When Ta2Nb2V2C5N (Pm) (-2% biaxial strain in the (001) plane) is calculated with DFT (PBEsol), the longest distance from Nb to its first shell of neighbours is 2.171 Å and the strain normal to the (001) plane is 2.792 %.
We ran LAK on Li3Mn3SbO8 (C2/m) and found that its largest spin moment on one atom is 4.480 μB.
We ran Stillinger-Weber (force field) on Zn5CdS6 (Cm, No. 8) (+0.8% biaxial strain in the (100) plane) and found that its volume is 21 Å³/atom.
When TiHfO4 (P21, No. 4) (+1% uniaxial strain along [001]) is calculated with PET-OMat-S (machine-learned potential), the volume is 11 Å³/atom.
When AlW (Cmme, No. 67) is calculated with DFT (PBEsol), the volume is 16 Å³/atom.
We ran PET-OMat-S (machine-learned potential) on TaAlSe4 (P-6m2, No. 187) (remark: doubtful: it includes the strain energy of another functional's geometry) and found that its formation energy is -0.5 eV/atom.
We ran DFT (PBEsol) on NbScSi4 (I4/mmm, No. 139) and found that its formation energy is -0.2 eV/atom.
When Na2O6IBr (Cm, No. 8) is calculated with MACE-MPA-0 (machine-learned potential), the lowest optical phonon at the zone centre (negative if imaginary) is 21.70 cm⁻¹.
When FeTaN2 (P-6m2) is calculated with DFT (PBE), the volume is 10 Å³/atom.
We ran optB88-vdW on SbGa2BN4 (Cm, No. 8) (at 5 GPa) and found that its density of states within about 0.2 eV of the Fermi level is 0.082 states/eV per atom.
When In3P2As (P3m1, No. 156) is calculated with GW (G0W0@PBE), the calculated smallest direct gap is 0.603 eV.
When AgLi4Cl5 (R-3m, No. 166) (+2% uniaxial strain along [11-20], other dimensions held) is calculated with DFT-LDA (remark: doubtful), the hole mass (harmonic mean over directions) is 2.323 m_e.
We ran DFT (PBEsol) on ZrHf2Y (Pmm2, No. 25) and found that its density of states within about 0.2 eV of the Fermi level is 0.821 states/eV per atom and its mean Fermi velocity is 2.787 10⁵ m/s.
When Al4TeSe2S (P3m1) is calculated with PBE+D3(BJ), the lattice constant a is 3.770 Å, the lattice constant c is 16.33 Å, the density is 3.515 g/cm³, the mean distance to the nearest neighbour is 2.472 Å, the shortest distance from S to its first shell of neighbours is 2.378 Å and the longest distance from S to its first shell of neighbours is 2.378 Å.
We ran PET-MAD-S 1.6 (machine-learned potential) on Ir4InLiO8 (F-43m, No. 216) (-1% biaxial strain in the (001) plane) and found that its energy relative to the unstrained cell is 1.373 meV/atom and its mean in-plane stress, positive in tension is -1.804 GPa.
We ran revTPSS on InB3P4 (P-43m) (remark: doubtful) and found that its shear modulus (Hill average) is 72.67 GPa, its Young's modulus (Hill average) is 181.3 GPa, its elastic constant C11 is 203.1 GPa, its elastic constant C12 is 77.85 GPa, its elastic constant C44 is 80.26 GPa and its Poisson's ratio (Hill average) is 0.247.